Computed values

Task: estimate the DFT-r2SCAN result for Pb2SeTe (P4/nmm) (+1.6% (001) biaxial strain).
Answer: ΔE vs. the undeformed cell 6.191 meV per atom and mean in-plane normal stress in the tension-positive convention 1.837 GPa

Task: estimate the PET-OMAD-S (machine-learned potential) result for B1 PbSe (-2.4% uniaxial deformation along [111]).
Answer: ΔE vs. the undeformed cell 1.395 meV per atom and uniaxial stress σ (positive in tension) -0.637 GPa

Q: What does r2SCAN+D3(BJ) give for cubic Zr3N4 ((110) plane strained biaxially by +1%, remaining dimensions unchanged)?
A: The ΔE vs. the undeformed cell is 3.236 meV per atom and the mean in-plane normal stress in the tension-positive convention is 4.521 GPa.

Q: What does DFT-r2SCAN give for Ca3PbF8 (Pm-3m) (-0.8% (001) biaxial strain)?
A: The ΔE vs. the undeformed cell is 0.966 meV per atom and the mean in-plane normal stress in the tension-positive convention is -1.361 GPa.

Task: estimate the DFT-PBEsol result for CdIn2GeSbAs3 (Cm) (-1.5% uniaxial deformation along [010]).
Answer: ΔE vs. the undeformed cell 1.250 meV per atom and uniaxial stress σ (positive in tension) -0.940 GPa

Q: What does PET-MAD-S 1.6 (machine-learned potential) give for In2Ga2Sb3As (P3m1) (+3% biaxial strain in the (0001) plane, other dimensions held)?
A: The ΔE vs. the undeformed cell is 17.86 meV per atom and the mean in-plane normal stress in the tension-positive convention is 2.969 GPa.

Task: estimate the r2SCAN+D3(BJ) result for wurtzite ZnTe (+4.5% [0001] uniaxial strain, lateral dimensions fixed).
Answer: ΔE vs. the undeformed cell 16.22 meV per atom and uniaxial stress σ (positive in tension) 4.309 GPa

Q: What does DFT-r2SCAN give for Pb2CdSn2S5 (R-3m) (+1.5% biaxial strain in the (0001) plane)?
A: The ΔE vs. the undeformed cell is 3.097 meV per atom and the mean in-plane normal stress in the tension-positive convention is 1.335 GPa.